Simulation summary

Crystal; System; Theory; Remark; Result
hydroxylated (0001) surface of α-quartz SiO₂ with 9.7 geminal silanol groups nm⁻²; etch step (*O)2Si(OH)2 + SF4(g) → (*O)2SiF(OH) + SF3(OH)(g) (SF4 replacing OH), 1.44 nm² surface cell; RPBE//r²SCAN+rVV10; not checked against measurements; "adsorption energy before reaction (negative if bound) 0.13 eV; reaction energy (from the separated reactants to the separated products) -0.41 eV; reaction energy (from the separated reactants to the separated products, at the best site found) -0.46 eV; reaction energy (from the separated reactants to the adsorbed products, before desorption) 0.11 eV; desorption energy of the gaseous product -0.52 eV"
Si(100)-(2×1) with a monolayer of hydrogen (one H on every dimerized Si); reaction Si-H* + AlMe2Cl → Si-AlMeCl* + CH4 (ligand exchange on a hydrogen-ended surface), 1.18 nm² supercell; HSE06-D3(BJ)//r²SCAN+rVV10 with a CCSD(T) cluster correction; not checked against measurements; "adsorption energy before reaction (negative if bound) -0.64 eV; reaction energy (from the separated reactants to the separated products) -0.69 eV; reaction energy (from the separated reactants to the adsorbed products, before desorption) -0.88 eV; desorption energy of the gaseous product 0.18 eV"
hydrogen-covered silicon (001) 2×1 surface; reaction SiHCl(g) + H* → SiH2Cl* (insertion in a surface bond) at a surface Ge atom next to Si, 2.36 nm² surface cell; ωB97M-V//r²SCAN+rVV10; not checked against measurements; "adsorption energy before reaction (negative if bound) -0.77 eV; reaction energy (from the separated reactants to the product) -2.43 eV"